{"compound": "orthorhombic antimony(III) oxide", "space_group": "Cmc21, orthorhombic", "method": "the Bethe-Salpeter equation (on r²SCAN's bands)", "lowest singlet exciton binding energy from the Bethe–Salpeter equation [eV]": 0.330, "energy offset ΔE of the lowest optically bright exciton from the lowest singlet state [meV]": 0.000, "first bright exciton's total oscillator strength [per nm³]": 0.76, "first bright exciton's oscillator strength in its most strongly absorbed polarisation [per nm³]": 2.3}
{"compound": "cubic Rb2NaInF6", "space_group": "Fm-3m, cubic", "method": "the Bethe-Salpeter equation (on r²SCAN's bands)", "lowest singlet exciton binding energy from the Bethe–Salpeter equation [eV]": 2.104, "energy offset ΔE of the lowest optically bright exciton from the lowest singlet state [meV]": 398, "first bright exciton's total oscillator strength [per nm³]": 5.93, "first bright exciton's oscillator strength in its most strongly absorbed polarisation [per nm³]": 5.9, "E(S1) − E(T1) [meV]": 565.6}
{"compound": "hexagonal mercuric fluoride", "space_group": "P63mc, hexagonal", "method": "the Bethe-Salpeter equation (on r²SCAN's bands)", "lowest singlet exciton binding energy from the Bethe–Salpeter equation [eV]": 0.405, "E(S1) − E(T1) [meV]": 70.4}
{"compound": "huntite-type YSc3(BO3)4", "system": "gap: G0W0", "method": "the Bethe-Salpeter equation (on r²SCAN's bands)", "lowest singlet exciton binding energy from the Bethe–Salpeter equation [eV]": 1.352, "energy offset ΔE of the lowest optically bright exciton from the lowest singlet state [meV]": 90, "E(first non-dark singlet) − E(S1) [meV]": 0.000, "first bright exciton's total oscillator strength [per nm³]": 0.37, "first bright exciton's oscillator strength in its most strongly absorbed polarisation [per nm³]": 0.6, "E(S1) − E(T1) [meV]": 58.3}
{"compound": "cubic RbVCl6", "space_group": "F-43m, cubic", "method": "the Bethe-Salpeter equation (on r²SCAN's bands)", "lowest singlet exciton binding energy from the Bethe–Salpeter equation [eV]": 1.409, "energy offset ΔE of the lowest optically bright exciton from the lowest singlet state [meV]": 627, "first bright exciton's total oscillator strength [per nm³]": 0.51, "E(S1) − E(T1) [meV]": 261.1}
{"compound": "rhombohedral Na2TlAgF6", "space_group": "R3, rhombohedral", "method": "the Bethe-Salpeter equation (on r²SCAN's bands)", "lowest singlet exciton binding energy from the Bethe–Salpeter equation [eV]": 1.573, "energy offset ΔE of the lowest optically bright exciton from the lowest singlet state [meV]": 784, "first bright exciton's total oscillator strength [per nm³]": 0.15, "E(S1) − E(T1) [meV]": 289.0}
{"compound": "Li2AlO2F", "space_group": "P-3m1", "system": "gap: G0W0", "method": "the Bethe-Salpeter equation (on r²SCAN's bands)", "lowest singlet exciton binding energy from the Bethe–Salpeter equation [eV]": 0.964, "energy offset ΔE of the lowest optically bright exciton from the lowest singlet state [meV]": 0.000, "E(first non-dark singlet) − E(S1) [meV]": 0.000, "first bright exciton's total oscillator strength [per nm³]": 8.23, "first bright exciton's oscillator strength in its most strongly absorbed polarisation [per nm³]": 12.3, "E(S1) − E(T1) [meV]": 192.3}
{"compound": "monoclinic Na4O(O2)", "space_group": "P2/m, monoclinic", "method": "the Bethe-Salpeter equation (on r²SCAN's bands)", "lowest singlet exciton binding energy from the Bethe–Salpeter equation [eV]": 1.816, "energy offset ΔE of the lowest optically bright exciton from the lowest singlet state [meV]": 653, "first bright exciton's total oscillator strength [per nm³]": 0.88, "first bright exciton's oscillator strength in its most strongly absorbed polarisation [per nm³]": 2.6, "E(S1) − E(T1) [meV]": 1077.5}
{"compound": "trigonal CAS2", "space_group": "P-3c1, trigonal", "system": "gap: G0W0", "method": "the Bethe-Salpeter equation (on r²SCAN's bands)", "lowest singlet exciton binding energy from the Bethe–Salpeter equation [eV]": 0.911, "E(first non-dark singlet) − E(S1) [meV]": 0.000, "E(S1) − E(T1) [meV]": 96.2}
{"compound": "Cs2AgBiBr6", "space_group": "Fm-3m", "system": "gap: HSE06", "method": "the Bethe-Salpeter equation (on r²SCAN's bands)", "lowest singlet exciton binding energy from the Bethe–Salpeter equation [eV]": 0.396, "energy offset ΔE of the lowest optically bright exciton from the lowest singlet state [meV]": 60, "first bright exciton's total oscillator strength [per nm³]": 4.33, "first bright exciton's oscillator strength in its most strongly absorbed polarisation [per nm³]": 4.3, "E(S1) − E(T1) [meV]": 113.5}
{"compound": "hexagonal LiBa(CO3)F", "space_group": "P-6c2, hexagonal", "method": "the Bethe-Salpeter equation (on r²SCAN's bands)", "lowest singlet exciton binding energy from the Bethe–Salpeter equation [eV]": 2.286, "splitting between the lowest singlet exciton and the first bright exciton [meV]": 2124, "first bright exciton's total oscillator strength [per nm³]": 0.49, "first bright exciton's oscillator strength in its most strongly absorbed polarisation [per nm³]": 0.7, "E(S1) − E(T1) [meV]": 292.3}
{"compound": "monoclinic Sn2OBrF", "space_group": "C2/m, monoclinic", "method": "the Bethe-Salpeter equation (on r²SCAN's bands)", "lowest singlet exciton binding energy from the Bethe–Salpeter equation [eV]": 0.365, "energy offset ΔE of the lowest optically bright exciton from the lowest singlet state [meV]": 37, "first bright exciton's total oscillator strength [per nm³]": 1.05, "first bright exciton's oscillator strength in its most strongly absorbed polarisation [per nm³]": 3.2}
{"compound": "orthorhombic C3SeCl", "space_group": "Pma2, orthorhombic", "method": "the Bethe-Salpeter equation (on r²SCAN's bands)", "lowest singlet exciton binding energy from the Bethe–Salpeter equation [eV]": 0.562, "energy offset ΔE of the lowest optically bright exciton from the lowest singlet state [meV]": 0.000, "E(S1) − E(T1) [meV]": 619.3}
{"compound": "trigonal aluminum arsenate", "space_group": "P3121, trigonal", "system": "gap: G0W0", "method": "the Bethe-Salpeter equation (on r²SCAN's bands)", "lowest singlet exciton binding energy from the Bethe–Salpeter equation [eV]": 1.371, "energy offset ΔE of the lowest optically bright exciton from the lowest singlet state [meV]": 475, "E(first non-dark singlet) − E(S1) [meV]": 27, "first bright exciton's total oscillator strength [per nm³]": 0.50, "first bright exciton's oscillator strength in its most strongly absorbed polarisation [per nm³]": 1.5, "E(S1) − E(T1) [meV]": 436.3}
{"compound": "rhombohedral RbTaB6O12", "space_group": "R-3, rhombohedral", "system": "gap: G0W0", "method": "the Bethe-Salpeter equation (on r²SCAN's bands)", "lowest singlet exciton binding energy from the Bethe–Salpeter equation [eV]": 2.111, "energy offset ΔE of the lowest optically bright exciton from the lowest singlet state [meV]": 0.000, "E(first non-dark singlet) − E(S1) [meV]": 0.000, "first bright exciton's total oscillator strength [per nm³]": 0.21, "first bright exciton's oscillator strength in its most strongly absorbed polarisation [per nm³]": 0.3, "E(S1) − E(T1) [meV]": 350.8}
{"compound": "tetragonal lutetium arsenate", "space_group": "I41/a, tetragonal", "method": "the Bethe-Salpeter equation (on r²SCAN's bands)", "lowest singlet exciton binding energy from the Bethe–Salpeter equation [eV]": 0.473, "energy offset ΔE of the lowest optically bright exciton from the lowest singlet state [meV]": 0.000, "first bright exciton's total oscillator strength [per nm³]": 1.80, "first bright exciton's oscillator strength in its most strongly absorbed polarisation [per nm³]": 2.7, "E(S1) − E(T1) [meV]": 255.2}
{"compound": "Ba2ZrTiO6", "space_group": "Fm-3m", "method": "the Bethe-Salpeter equation (on r²SCAN's bands)", "lowest singlet exciton binding energy from the Bethe–Salpeter equation [eV]": 0.525, "energy offset ΔE of the lowest optically bright exciton from the lowest singlet state [meV]": 399, "first bright exciton's total oscillator strength [per nm³]": 2.29, "E(S1) − E(T1) [meV]": 50.2}
{"compound": "KNa(CN)2", "space_group": "R-3m", "method": "the Bethe-Salpeter equation (on r²SCAN's bands)", "lowest singlet exciton binding energy from the Bethe–Salpeter equation [eV]": 3.058, "energy offset ΔE of the lowest optically bright exciton from the lowest singlet state [meV]": 0.000, "E(first non-dark singlet) − E(S1) [meV]": 0.000, "first bright exciton's total oscillator strength [per nm³]": 1.00, "first bright exciton's oscillator strength in its most strongly absorbed polarisation [per nm³]": 1.5, "E(S1) − E(T1) [meV]": 1347.1}
{"compound": "monoclinic rubidium dititanate", "space_group": "C2/m, monoclinic", "system": "gap: G0W0", "method": "the Bethe-Salpeter equation (on r²SCAN's bands)", "lowest singlet exciton binding energy from the Bethe–Salpeter equation [eV]": 1.531, "energy offset ΔE of the lowest optically bright exciton from the lowest singlet state [meV]": 0.000, "E(first non-dark singlet) − E(S1) [meV]": 0.000, "first bright exciton's total oscillator strength [per nm³]": 0.14, "first bright exciton's oscillator strength in its most strongly absorbed polarisation [per nm³]": 0.4, "E(S1) − E(T1) [meV]": 44.4}
{"compound": "orthorhombic Li4TiCuP3", "space_group": "Imm2, orthorhombic", "system": "gap: HSE06", "method": "the Bethe-Salpeter equation (on r²SCAN's bands)", "lowest singlet exciton binding energy from the Bethe–Salpeter equation [eV]": 0.169, "energy offset ΔE of the lowest optically bright exciton from the lowest singlet state [meV]": 0.000, "E(first non-dark singlet) − E(S1) [meV]": 0.000, "first bright exciton's total oscillator strength [per nm³]": 0.20, "first bright exciton's oscillator strength in its most strongly absorbed polarisation [per nm³]": 0.6}
{"compound": "orthorhombic YSeCl", "space_group": "Pnma, orthorhombic", "method": "the Bethe-Salpeter equation (on r²SCAN's bands)", "lowest singlet exciton binding energy from the Bethe–Salpeter equation [eV]": 0.380, "E(S1) − E(T1) [meV]": 110.4}
{"compound": "tetragonal Li2CuVO4", "space_group": "I-42m, tetragonal", "method": "the Bethe-Salpeter equation (on r²SCAN's bands)", "lowest singlet exciton binding energy from the Bethe–Salpeter equation [eV]": 0.621, "energy offset ΔE of the lowest optically bright exciton from the lowest singlet state [meV]": 113, "first bright exciton's total oscillator strength [per nm³]": 0.58, "E(S1) − E(T1) [meV]": 37.9}
{"compound": "demicheleite-(Cl) (bismuth sulfochloride)", "method": "the Bethe-Salpeter equation (on r²SCAN's bands)", "lowest singlet exciton binding energy from the Bethe–Salpeter equation [eV]": 0.200, "E(S1) − E(T1) [meV]": 38.8}
{"compound": "cubic double perovskite Ba2YBiO6", "method": "the Bethe-Salpeter equation (on r²SCAN's bands)", "lowest singlet exciton binding energy from the Bethe–Salpeter equation [eV]": 0.592, "energy offset ΔE of the lowest optically bright exciton from the lowest singlet state [meV]": 414, "E(S1) − E(T1) [meV]": 217.6}